Cu at the Σ3 (112)[1-10] coherent twin boundary in bcc W (substituting for W, 2.71 solute atoms per nm²) was studied in r2SCAN + Landauer transport (remark: this method missed its lab check on pure metals' clean boundaries; may not be converged), where its added area-specific resistance vs. the undoped boundary equals 0.268 fΩ m², its area-specific resistance equals 1.26 fΩ m², its mean electron reflectivity equals 51.4 % and its ballistic Landauer conductance per unit area equals 0.4070 ×10¹⁵ S/m².